sX-LDA gives Al3 B2 Sb5 (space group I-4m2, no. 119) a calculated electronic band gap of 0.44 eV.

HSE06 gives K2LiScBr6 (space group I4/m) (+1.5% biaxial strain in the (001) plane) a calculated electronic band gap of 4.52 eV.